Simulation summary

Within PBEsol, Sn3PbSe3S (Amm2) (remark: doubtful: the cell and its end members may not have kept one structure) is found to have a mixing enthalpy with respect to Cmmm PbSn3Se4 and Cmmm PbSn3S4 of 3.397 meV atom⁻¹.
Sn3PbSeS3 (Amm2) was studied in SOGGA11 (remark: doubtful: the cell and its end members may not have kept one structure), where its mixing enthalpy with respect to Cmmm PbSn3Se4 and Cmmm PbSn3S4 equals 7.304 meV atom⁻¹.